DFT results

When FeAs₂ (010) [Pnnm]/CuGaSe₂ (103) [I-42d] is calculated with r2SCAN+rVV10, the work of separation per unit area is 0.793 J m⁻², the d_min (film–substrate) is 2.38 Å and the interfacial dipole is -0.460 eV.
We ran r2SCAN+rVV10 on I-42d MgGeAs2(001) on F-43m TiNiSn(100) and found that its work of separation per unit area is 2.38 J m⁻², its d_min (film–substrate) is 2.23 Å and its interfacial dipole is 0.908 eV.